DFT results

Q: What does DFT-PBE give for a (11-20)-oriented NiAs-type chromium antimonide surface (d$_{slab}$ = 3.9 Å)?
A: The density of electronic states g(E) within roughly 0.2 eV on either side of the Fermi level is 0.394 states/eV per atom, the spin polarization near the Fermi level is 92.10 % and the largest local spin magnetic moment μ$_{spin}$ is 3.667 μ_B.

Task: estimate the DFT-PBEsol result for a (110)-oriented NiCu surface (space group C2/m, monoclinic) (d$_{slab}$ = 9.5 Å).
Answer: work function Φ 4.55 eV

Task: estimate the PBE+D3(BJ)-ATM+SOC result for the v$_\text{Y}$[0] defect (next to 3 Mg and 9 Y) in MgY (space group P-6m2, hexagonal) (24-atom supercell).
Answer: density of electronic states g(E) within roughly 0.4 eV on either side of the Fermi level 1.050 states/eV per atom

Task: estimate the HSE06@PBE result for the (001) surface of β-TaNO (space group P21/c) (7.7 Å film).
Answer: E$_{vac}$ − E$_{VBM}$ 7.57 eV

Q: What does DFT-PBE give for ZrSi$_2$N$_4$ (space group P2$_1$/m, monoclinic)?
A: The calculated electronic band gap is 1.95 eV.

Q: What does DFT-PBE give for Ba$_3$Sr$_3$PbSnO$_2$ (space group P-4m2, tetragonal) (remark: doubtful: it includes the strain energy of another functional's geometry)?
A: The formation energy is -1.38 eV per atom.

Task: estimate the PET-OMAD-S (machine-learned potential) result for the In$_\text{Al}$ defect (10-fold site) in RuCuAl$_4$ (space group R-3m, rhombohedral) (1 out of 16).
Answer: substitution energy E$_{sub}$ 0.71 eV

Task: estimate the DFT-PBEsol result for cubic caesium cadmium chloride.
Answer: G$_H$ 16.31 GPa, E$_{Hill}$ 42.49 GPa, elastic stiffness constant C$_{11}$ 65.09 GPa, elastic stiffness constant C$_{12}$ 21.34 GPa, elastic stiffness constant C$_{44}$ 13.38 GPa and Poisson's ratio (Voigt–Reuss–Hill average) 0.303

Task: estimate the DFT-PBE result for a (010)-oriented Ga$_3$P$_2$As surface (space group Imm2, orthorhombic) (d$_{slab}$ = 5.9 Å).
Answer: surface energy 0.77 J m-2

Q: What does SevenNet-l3i5 (machine-learned potential) give for a (001)-oriented ordered Mg$_{0.5}$Zn$_{0.5}$O surface (space group I4$_1$/amd, tetragonal) (d$_{slab}$ = 8.5 Å)?
A: The surface energy is 0.68 J m-2.

Q: What does DFT-PBEsol give for the Pb$_\text{Ba}$ defect in 3C-barium ruthenate (1 out of 7)?
A: The density of electronic states g(E) within roughly 0.4 eV on either side of the Fermi level is 0.652 states/eV per atom, the spin polarization near the Fermi level is 0.12 %, the cell spin magnetic moment is 9.68 μ_B and the largest local spin magnetic moment μ$_{spin}$ is 0.778 μ_B.

Q: What does DFT-r2SCAN give for the Ti$_\text{Nb}$ defect (site 1 of 2) in Ta$_3$Nb$_2$VC$_3$ (space group P3m1, trigonal) (1 out of 8)?
A: The substitution energy E$_{sub}$ is -0.29 eV.